First-principles data

ωB97M-V//PBE0-D3(BJ) predicts that the gas-phase reaction SiH4 + NH3 → SiH3(NH2) + H2 has an enthalpy change of the reaction at 298 K of -30.1 kJ/mol, a Gibbs free energy of reaction at 298 K and 1 bar of -29 kJ/mol, a Gibbs free energy of reaction at 500 K and 1 bar of -30 kJ/mol and a Gibbs free energy of reaction at 700 K and 1 bar of -32 kJ/mol.

PW6B95-D3(BJ)//ωB97X-D3(BJ) gives the vapor-phase ligand metathesis of WCl5 with SiH2Cl2 giving WHCl4 and SiHCl3 (remark: not checked against measurements; strong spin-orbit coupling is left out) a ΔH of reaction at 298 K of -5.1 kJ/mol.

r2SCAN-D4//PBE0-D3(BJ) gives the gas-phase reaction BMe2(NiPr2) → BMe2(NHiPr) + propene (remark: not checked against measurements) an enthalpy change of the reaction at 298 K of 47.4 kJ/mol.

ωB97M(2)//PBE0-D3(BJ) predicts that the gas-phase reaction Te(OMe)2 → TeH(OMe) + HCHO (remark: not checked against measurements) has an enthalpy change of the reaction at 298 K of 71.0 kJ/mol.

CCSD(T)//PBE0-D3(BJ) predicts that the gas-phase reaction SiMe3Cl + HF → SiMe3F + HCl has an enthalpy change of the reaction at 298 K of -40.6 kJ/mol.

r2SCAN-D4//PBE0-D3(BJ) gives the gas-phase reaction Hf(nBu)(NMe2)3 → HfH(NMe2)3 + C4H8 (C4H8: 1-butene) (remark: not checked against measurements) an enthalpy change of the reaction at 298 K of 112.6 kJ/mol.

PBE0-D3(BJ)//ωB97X-D3(BJ) predicts that the gas-phase reaction Si(CH3)3(N(CH3)2) + Si(NH2)(OSiH3)3 → Si(CH3)3(NH2) + Si(OSiH3)3(N(CH3)2) (second reactant: a molecular model of an amino group on oxide; surface modeled: silicon oxynitride) (remark: not checked against measurements) has a ΔH of reaction at 298 K of -3.7 kJ/mol.

ωB97M-V//ωB97X-D3(BJ) predicts that MoF6 + SiCl2 → Mo(SiCl2F)F5 (insertion, gas phase) (remark: this method missed its lab check on transition metals' reaction enthalpies; a species has a lower, rearranged form) has a ΔH of reaction at 298 K of -187.5 kJ/mol, a reaction Gibbs energy Δ_rG at 100 °C and 1 bar of -130.8 kJ/mol, a reaction Gibbs energy Δ_rG at 200 °C and 1 bar of -114.7 kJ/mol, a reaction Gibbs energy Δ_rG at 300 °C and 1 bar of -98.8 kJ/mol and a reaction Gibbs energy Δ_rG at 400 °C and 1 bar of -82.8 kJ/mol.

ωB97M-V//PBE0-D3(BJ) gives the gas-phase reaction Se(NEtMe)2 → SeH(NEtMe) + MeN=CHMe (remark: not checked against measurements) an enthalpy change of the reaction at 298 K of 30.9 kJ/mol, a Gibbs free energy of reaction at 298 K and 1 bar of -23 kJ/mol, a Gibbs free energy of reaction at 500 K and 1 bar of -63 kJ/mol and a Gibbs free energy of reaction at 700 K and 1 bar of -103 kJ/mol.

ωB97M-V//PBE0-D3(BJ) predicts that the gas-phase reaction PdCp(allyl) + NH3 → PdCp(NH2) + propene (remark: not checked against measurements; a ground state's spin is unsure) has an enthalpy change of the reaction at 298 K of 152.8 kJ/mol, a Gibbs free energy of reaction at 298 K and 1 bar of 139 kJ/mol, a Gibbs free energy of reaction at 500 K and 1 bar of 129 kJ/mol and a Gibbs free energy of reaction at 700 K and 1 bar of 119 kJ/mol.

RPBE//PBE0-D3(BJ) gives the gas-phase reaction cyclo[CH2CH2CH2CH2CHCH] → cyclo[CCHCH2CH2CH2CH] + H2 (remark: not checked against measurements) a molar reaction enthalpy at 298 K of 258.0 kJ/mol.

PBE0-D3(BJ)//ωB97X-D3(BJ) predicts that the gas-phase protolysis SiBr4 + HCOOH → SiBr3OCHO + HBr has a ΔH of reaction at 298 K of 7.7 kJ/mol.

CCSD(T)//ωB97X-D3(BJ) gives the gas-phase reaction MoOCl4 + SiH3OH → MoO(OSiH3)Cl3 + HCl (second reactant: a molecular model of a lone silanol, in its smallest model; surface modeled: silica) (remark: not checked against measurements) a ΔH of reaction at 298 K of -24.9 kJ/mol.

r2SCAN-D4//ωB97X-D3(BJ) predicts that the gas-phase oxidative addition of SiH2Cl2 to Co(CH2CHCH2)(CO)2 to form Co(CH2CHCH2)(SiH2Cl)Cl(CO)2 (remark: the same calculation in ωB97M-V missed its lab check on transition metals' reaction enthalpies; a species has a lower, rearranged form) has a ΔH of reaction at 298 K of 11.9 kJ/mol.

optB88-vdW//PBE0-D3(BJ) predicts that the gas-phase reaction Al(CH3)2Br → Al(CH3)Br + CH3 (remark: not checked against measurements) has a molar reaction enthalpy at 298 K of 321.8 kJ/mol.

CCSD(T)//PBE0-D3(BJ) gives the gas-phase reaction SiMe3(NMe2) + NH3 → SiMe3(NH2) + HNMe2 (remark: not checked against measurements) an enthalpy change of the reaction at 298 K of 2.4 kJ/mol.

CCSD(T)//PBE0-D3(BJ) predicts that the gas-phase reaction CH2CHCCH → CH2CCCH + H has a molar reaction enthalpy at 298 K of 423.4 kJ/mol.

ωB97M-V//PBE0-D3(BJ) in PySCF predicts that the gas-phase reaction AlMeCl2 + HF → AlMeFCl + HCl has an enthalpy change of the reaction at 298 K of -25.3 kJ/mol.

ωB97M-V//PBE0-D3(BJ) gives the gas-phase reaction Ti(NEt2)4 + H2O → Ti(NEt2)3(OH) + HNEt2 (remark: not checked against measurements) an enthalpy change of the reaction at 298 K of -64.1 kJ/mol, a Gibbs free energy of reaction at 298 K and 1 bar of -79 kJ/mol, a Gibbs free energy of reaction at 500 K and 1 bar of -91 kJ/mol and a Gibbs free energy of reaction at 700 K and 1 bar of -101 kJ/mol.

PBE0-D3(BJ)//ωB97X-D3(BJ) predicts that the protolytic elimination of CH3CHCH2 from Ir(CH2CHCH2)(CO)3 + CH3OH to form Ir(CH3O)(CO)3 in the gas phase (remark: the same calculation in ωB97M-V missed its lab check on transition metals' reaction enthalpies) has a ΔH of reaction at 298 K of 41.9 kJ/mol.

RPBE//PBE0-D3(BJ) gives the gas-phase reaction SiH3N(CH3)2 → HN(CH3)2 + SiH2 (remark: not checked against measurements) a molar reaction enthalpy at 298 K of 242.1 kJ/mol.

PW6B95-D3(BJ)//ωB97X-D3(BJ) predicts that the protolytic elimination of HCl from SiCl4 + CH3CH(CH3)OH to form SiCl3OCH(CH3)2 in the gas phase has a ΔH of reaction at 298 K of -31.3 kJ/mol.

r2SCAN-D4//PBE0-D3(BJ) predicts that the gas-phase reaction Hf(OtBu)4 → Hf(OH)(OtBu)3 + Me2C=CH2 (remark: not checked against measurements) has an enthalpy change of the reaction at 298 K of 74.5 kJ/mol.

ωB97M-V//ωB97X-D3(BJ) predicts that the gas-phase reaction SiCl(CH3)3 + SiH3OH → Si(CH3)3(OSiH3) + HCl (second reactant: a molecular model of a lone silanol, in its smallest model; surface modeled: silica) (remark: not checked against measurements) has a ΔH of reaction at 298 K of -12.6 kJ/mol, a reaction Gibbs energy Δ_rG at 100 °C and 1 bar of -10.3 kJ/mol, a reaction Gibbs energy Δ_rG at 200 °C and 1 bar of -8.7 kJ/mol, a reaction Gibbs energy Δ_rG at 300 °C and 1 bar of -7.1 kJ/mol and a reaction Gibbs energy Δ_rG at 400 °C and 1 bar of -5.3 kJ/mol.

r2SCAN-D4//PBE0-D3(BJ) predicts that the gas-phase reaction WO2Br2 → WOBr2 + O (remark: not checked against measurements; a ground state's spin is unsure) has a molar reaction enthalpy at 298 K of 698.7 kJ/mol.

PW6B95-D3(BJ)//ωB97X-D3(BJ) gives the vapor-phase ligand metathesis of MoO2F2 with Al(C2H5)3 giving MoO2(C2H5)F and Al(C2H5)2F (remark: not checked against measurements) a ΔH of reaction at 298 K of -91.0 kJ/mol.

r2SCAN+rVV10//PBE0-D3(BJ) gives the gas-phase reaction CH2CHCHCCH2 → CH2CHCCCH2 + H (remark: not checked against measurements) a molar reaction enthalpy at 298 K of 333.6 kJ/mol.

ωB97M-V//ωB97X-D3(BJ) predicts that the homogeneous gas-phase silylation step TiI4 + SiH2Cl2 → Ti(SiHCl2)I3 + HI (remark: not checked against measurements) has a ΔH of reaction at 298 K of 134.3 kJ/mol, a reaction Gibbs energy Δ_rG at 100 °C and 1 bar of 134.9 kJ/mol, a reaction Gibbs energy Δ_rG at 200 °C and 1 bar of 135.6 kJ/mol, a reaction Gibbs energy Δ_rG at 300 °C and 1 bar of 136.2 kJ/mol and a reaction Gibbs energy Δ_rG at 400 °C and 1 bar of 136.9 kJ/mol.

r2SCAN-D4//PBE0-D3(BJ) predicts that the gas-phase reaction ZnHF → Zn + HF (remark: not checked against measurements) has an enthalpy change of the reaction at 298 K of 86.8 kJ/mol.

ωB97M(2)//PBE0-D3(BJ) predicts that the gas-phase reaction In(Me-amd)3 + H2O → In(OH)(Me-amd)2 + HMe-amd (Me-amd: N,N'-dimethylacetamidinato) (remark: not checked against measurements) has an enthalpy change of the reaction at 298 K of 35.5 kJ/mol.

PBE0-D3(BJ) gives the gas-phase reaction WO2(NMe2)2 → WO2H(NMe2) + MeN=CH2 (remark: not checked against measurements) an enthalpy change of the reaction at 298 K of 185.1 kJ/mol and a reaction entropy at 298 K and 1 bar of 175 J/(mol K).

PBE0-D3(BJ) predicts that the gas-phase reaction Ru(EtCp)(dmpd) → Ru(EtCp) + dmpd (dmpd: 2,4-dimethylpentadienyl) (remark: not checked against measurements) has a molar reaction enthalpy at 298 K of 499.1 kJ/mol and a reaction entropy at 298 K and 1 bar of 234 J/(mol K).